crystal & symmetry & functional & result & expt. \\
\hline
Ba$_2$LuHfHO$_5$ & Pmc2$_1$ & DD-RSH-CAM with spin-orbit coupling & calculated band-gap energy 6.24 eV & - \\
MnF$_2$ (manganese(II) fluoride) & Pbca & r²SCAN+U & heat of formation -2.95 eV/atom & MnF2 (P42/mnm): formation enthalpy = -189 kcal/mol (single crystal, 298 K) \\